Pd2CuSn (P4/mmm) / r2SCAN meta-GGA / Debye characteristic temperature from elastic data: 291.8 K
Cs2TeCl4Br2 (I4/mmm) / OFR2 / mean atomic volume: 32 Å³ per atom